{"compound": "zinc-blende gallium antimonide", "space_group": "F-43m", "system": "vacancy-silicon pair (Va_Sb–Si_Sb), most stable configuration of each charge state", "method": "DFT-r2SCAN", "remark": "not checked against measurements", "trace of the relaxation volume tensor for q = +2, E_F at the VBM [Å3]": 13.3, "relaxation volume in charge state +2 with the Fermi level at the conduction band minimum [Å3]": 58.5, "minimum dE_f/dε over defect orientations for biaxial tensile strain in the (001) plane, q = +2, E_F at the VBM [meV/%]": -56, "maximum dE_f/dε over defect orientations for biaxial tensile strain in the (001) plane, q = +2, E_F at the VBM [meV/%]": -49, "strain sensitivity of the defect formation energy under [110] uniaxial tensile stress, signed minimum over orientations (q = +2, Fermi level at VBM) [meV/%]": -31, "max. dE_f/dε over orientations (uniaxial stress ∥ [110], tensile ε > 0, q = +2, E_F = E_VBM) [meV/%]": -23}
{"compound": "wurtzite aluminum nitride", "space_group": "P63mc", "system": "vacancy-beryllium pair (Va_Al–Be_Al), most stable configuration of each charge state", "method": "DD-r2SCAN", "remark": "the spin is unsure; the pair may not be bound; not checked against measurements", "trace of the relaxation volume tensor for q = -2, E_F at the VBM [Å3]": 1.3, "relaxation volume in charge state -2 with the Fermi level at the conduction band minimum [Å3]": -12.8, "rate of change of the formation energy with equibiaxial tensile strain in (001), charge -2, Fermi level at the top of the valence band [meV/%]": -244, "strain sensitivity of the defect formation energy under [100] uniaxial tensile stress, signed minimum over orientations (q = -2, Fermi level at VBM) [meV/%]": -105, "max. dE_f/dε over orientations (uniaxial stress ∥ [100], tensile ε > 0, q = -2, E_F = E_VBM) [meV/%]": -78}
{"compound": "monoclinic hafnia", "space_group": "P21/c", "system": "nitrogen-calcium pair (N_O–Ca_Hf), most stable configuration of each charge state", "method": "DD-r2SCAN", "remark": "not checked against measurements", "trace of the relaxation volume tensor for q = +2, E_F at the VBM [Å3]": 9.5, "relaxation volume in charge state +2 with the Fermi level at the conduction band minimum [Å3]": 12.0}
{"compound": "low quartz (silica)", "system": "tin-fluorine pair (Sn_Si–F_O), most stable configuration of each charge state", "method": "DFT-HSE06", "remark": "not checked against measurements", "relaxation volume of the defect with charge 0 [Å3]": 33.6}
{"compound": "hexagonal germania", "system": "vanadium interstitial defect, at the lowest point of the migration energy curve", "method": "DD-r2SCAN", "remark": "a rival form or path lies close; not checked against measurements", "trace of the relaxation volume tensor for q = +2, E_F at the VBM [Å3]": 11.9, "relaxation volume in charge state +2 with the Fermi level at the conduction band minimum [Å3]": 27.1}
{"compound": "α-Al2O3", "space_group": "R-3c", "system": "Hf on Al's site next to N on O's site, in its lowest form at each charge", "method": "DD-r2SCAN", "remark": "not checked against measurements", "relaxation volume of the defect with charge 0 [Å3]": 12.3, "strain derivative of the formation energy in charge state 0 under tensile biaxial strain in the (001) plane [meV/%]": -371, "minimum ∂E_form/∂ε over orientations, uniaxial tension along [100] with lateral relaxation, charge state 0 [meV/%]": -137, "strain derivative of the defect formation energy for uniaxial stress along [100] (tensile strain positive), charge state 0, maximum over defect orientations [meV/%]": -121}
{"compound": "wurtzite zinc oxide", "space_group": "P63mc", "system": "indium-silver pair (In_Zn–Ag_Zn), most stable configuration of each charge state", "method": "DFT-r2SCAN", "remark": "not checked against measurements", "trace of the relaxation volume tensor for q = +1, E_F at the VBM [Å3]": 15.2, "relaxation volume in charge state +1 with the Fermi level at the conduction band minimum [Å3]": 16.8, "rate of change of the formation energy with equibiaxial tensile strain in (001), charge +1, Fermi level at the top of the valence band [meV/%]": -197, "strain sensitivity of the defect formation energy under [100] uniaxial tensile stress, signed minimum over orientations (q = +1, Fermi level at VBM) [meV/%]": -84, "max. dE_f/dε over orientations (uniaxial stress ∥ [100], tensile ε > 0, q = +1, E_F = E_VBM) [meV/%]": -32}
{"compound": "bcc tantalum", "system": "vacancy-indium pair (Va_Ta–In_Ta), at the lowest point of the migration energy curve", "method": "DFT-r2SCAN", "remark": "a rival form or path lies close; the same calculation in PBEsol missed its lab check", "Ω_rel [Å3]": -5.3}